{"formula": "AmP (americium phosphide)", "sg": "Fm-3m", "xc": "HSEsol", "remark": "doubtful: the run may have ended in a false, metastable or unconverged electronic or spin state", "density of states within about 0.2 eV of the Fermi level [states/eV per atom]": 0.760, "spin polarisation near the Fermi level [%]": 95.71}
{"formula": "Cu4PtLa", "sg": "P-6m2", "case": "point defect Co_{Pt}, 1 in every 6 substituted", "xc": "r²SCAN+rVV10", "density of states within about 0.4 eV of the Fermi level [states/eV per atom]": 0.458}
{"formula": "AgCsPSe3", "sg": "P2_1/c", "case": "point defect Ge_{P}, 1 in every 4 substituted", "xc": "r2SCAN", "lattice constant a [Å]": 6.893, "lattice constant b [Å]": 12.67, "lattice constant c [Å]": 10.44, "mean distance from the doped site to its 4 nearest neighbours [Å]": 2.348, "change in volume per atom [%]": 1.001}
{"formula": "InZn2AuLa(100) slab", "sg": "I-4m2", "case": "slab thickness = 6.5 Å", "xc": "r²SCAN+D4+SOC", "work function [eV]": 3.59}
{"formula": "GaCu3CdMg", "sg": "P6_3mc", "xc": "HSE06", "remark": "doubtful: it includes the strain energy of another functional's geometry", "formation energy [eV per atom]": -0.19}
{"formula": "SnPd2Te3Se3", "sg": "Cm", "case": "neutral point defect V_{Te} (5-fold site), 27-atom cell, chemical potentials of the pure elements", "xc": "LDA", "remark": "doubtful: it includes the strain energy of another functional's geometry", "formation energy [eV]": 1.00}
{"formula": "Al2Ta5TiC4", "sg": "P-3m1", "case": "point defect Si_{C} (next to 3 Ta and 3 Ti), 25% Si substitution", "xc": "r2SCAN", "lattice constant a [Å]": 3.062, "lattice constant c [Å]": 20.65, "mean distance from the doped site to its 6 nearest neighbours [Å]": 2.717, "change in volume per atom [%]": 6.957}
{"formula": "Ga4Ti2Dy", "sg": "I4/mmm", "xc": "PET-OMat-S (machine-learned potential)", "volume [Å³ per atom]": 17.8}
{"formula": "CuAg8", "case": "thin (001)-oriented layer, t_film ≈ 11 Å, surface ∥ parent {311}_cubic, outermost Ag → Hg", "xc": "MS-B86bl", "density of states within about 0.2 eV of the Fermi level [states/eV per atom]": 0.271}
{"formula": "Pt4V", "sg": "I4/m", "xc": "r²SCAN+SOC", "density of states within about 0.2 eV of the Fermi level [states/eV per atom]": 1.044}
{"formula": "Nb3VAs4Te4", "sg": "C2", "xc": "PBEsol+DMFT", "largest lasting moment of a d shell in the paramagnet [μB]": 1.909, "largest instantaneous moment of a d shell [μB]": 2.505}
{"formula": "Sr4CaCdN2Bi2", "sg": "P4/mmm", "xc": "PBEsol", "shear modulus (Hill average) [GPa]": 39.81, "Young's modulus (Hill average) [GPa]": 95.49, "elastic constant C11 [GPa]": 104.0, "elastic constant C12 [GPa]": 16.21, "elastic constant C13 [GPa]": 31.38, "elastic constant C33 [GPa]": 112.9}
{"formula": "Pd2GdGe2", "sg": "Fmmm", "xc": "BEEF-vdW", "density of states within about 0.4 eV of the Fermi level [states/eV per atom]": 0.851, "spin polarisation near the Fermi level [%]": -40.71, "largest spin moment on one atom [μB]": 6.762}
{"formula": "GaIn2NaF6", "sg": "Fm-3m", "case": "neutral point defect Li_{i}, 40-atom cell, chemical potentials of the pure elements", "xc": "r²SCAN+SOC", "remark": "doubtful: this method may have relaxed the cell to another structure than the given one", "formation energy [eV]": 0.27}
{"formula": "Ag4Cu3", "sg": "R-3m", "case": "neutral N interstitial, 28-atom cell, Cu-rich", "xc": "r²SCAN+SOC", "remark": "doubtful: it includes the strain energy of another functional's geometry", "formation energy [eV]": 1.03}
{"formula": "BaSrZn2O4", "sg": "Amm2", "xc": "HSE06", "calculated band gap [eV]": 3.81}